DFT results

We ran optPBE-vdW on In2Ga2PAs3 (space group R3m) (+3% biaxial strain in the (10-10) plane) and found that its volume is 27.3 A^3/atom.
When Na₂Al₂PoTe₃ (space group Fmm2) is calculated with PET-MAD-S 1.6 (machine-learned potential), the volume is 29.9 A^3/atom.